DFT results

At the vdW-DF2 level, ordered Sr0.25Ca0.75S (space group P4/mmm, No. 123) (under uniaxial strain of -0.75% in the [110] direction) (remark: without LO-TO splitting) shows a highest-frequency Γ mode without LO–TO splitting of 277 cm-1.

According to PET-OMat-S (machine-learned potential), TaFeAuAl (space group F-43m) (remark: not the ground state; without LO-TO splitting) has a highest-frequency Γ mode without LO–TO splitting of 240 cm-1.

According to PBEsol, CaMg5Bi4 (space group P-3m1) (remark: without LO-TO splitting) has a highest-frequency Γ mode without LO–TO splitting of 233 cm-1.

At the PET-OMat-S (machine-learned potential) level, ZnIn2SnSb4 (space group I-42m, No. 121) (remark: without LO-TO splitting) shows a highest-frequency Γ mode without LO–TO splitting of 175 cm-1.